* BaRhAs2 (space group Cmcm, orthorhombic), (150) face: r2SCAN+rVV10 surface energy per unit area 0.9 J/m²
* Sr2Rh3Sn (space group R-3m, rhombohedral), (10-11) face: DFT (r2SCAN) surface energy per unit area 1.0 J/m²
* MgNi15Si8O32 (space group C2/m, monoclinic), (110) face: r2SCAN+U surface energy per unit area 1.8 J/m²
* Y4GaN3 (space group P63/mmc, hexagonal), (20-23) face: r2SCAN+rVV10 surface energy per unit area 1.7 J/m²
* Mg7ZnSc16O32 (space group P-43m), (100) surface: DFT (r2SCAN) surface energy per unit area 1.4 J/m²
* NiPt7 (space group Fm-3m, cubic), (331) face: DFT (r2SCAN) surface energy per unit area 1.9 J/m²
* GeSi2As3 (space group C2/m, monoclinic), (20-1) face: DFT (r2SCAN) surface energy per unit area 0.0 J/m²
* La6Ir3Zn (space group P21/m), (10-1) surface: DFT (r2SCAN) surface energy per unit area 0.7 J/m²
* Ti2Co7 (space group Fmmm, orthorhombic), (101) face: DFT (r2SCAN) surface energy per unit area 2.3 J/m²
* SmGaSb2 (space group C2221, orthorhombic), (151) face: r2SCAN+rVV10 surface energy per unit area 0.9 J/m²
* MnAl2Si (space group P42/mnm), (111) surface, no spin: DFT (r2SCAN) (remark: may be polar) surface energy per unit area 1.8 J/m²
* SrPdCd2 (space group Cmcm, orthorhombic), (170) face: DFT (r2SCAN) surface energy per unit area 0.8 J/m²
* Mg16Ti7SnO32 (space group C2, monoclinic), (11-1) face: DFT (r2SCAN) (remark: may be polar) surface energy per unit area 1.7 J/m²
* Hf2CuN (space group Cmcm, orthorhombic), (010) face: DFT-PBEsol surface energy per unit area 2.1 J/m²
* CoGa4Al (space group I4/mcm, tetragonal), (100) face, NM calculation: DFT (r2SCAN) surface energy per unit area 1.1 J/m²
* LiBa4CaSi8B4O28 (space group Cm), (001) surface: DFT (r2SCAN) surface energy per unit area 0.9 J/m²